We ran RPBE//rev-vdW-DF2 on CCHCCO(a) → CCHC(a) + CO(a) on the ruthenium (101̄1) surface and found that its activation energy (Ea) relative to the adsorbed reactant state is 0.32 eV.